compound & case & theory & remark & mean static electronic polarisability [Å³] \\
\hline
gaseous In(PH3) & name: (phosphine)indium & ωB97M-V without VV10//ωB97X-D3(BJ) & not checked against measurements & 16.2 \\
gaseous Ti(NH2)2(NMe2)2 & name: diamidobis(dimethylamido)titanium & ωB97M-V without VV10//ωB97X-D3(BJ) & not checked against measurements & 19.6 \\
gaseous BMe2(NHtBu) & name: (tert-butylamino)dimethylborane & ωB97M-V without VV10//ωB97X-D3(BJ) & not checked against measurements & 14.8 \\
gaseous Al(CH2SiMe3)Cl2 & name: dichloro(trimethylsilylmethyl)aluminium & ωB97M-V without VV10//ωB97X-D3(BJ) & not checked against measurements & 18.6 \\